Computed values

InSCl (space group R3m), (0001) surface by r2SCAN+rVV10 => surface energy 0.12 J/m²
8H-SiC (space group P6₃mc), (11-21) face by r2SCAN+rVV10 (remark: may be polar) => surface energy 3.62 J/m² [measured: SiC (phase not stated): mean surface energy 2.8 J/m² (ceramic)]
Rb2CdSn2S4 (space group Iba2), (101) surface by r2SCAN => surface energy 0.14 J/m²
RbY₂Te₃ (space group P6₃/mmc), (0001) face by r2SCAN+rVV10 => surface energy 0.48 J/m²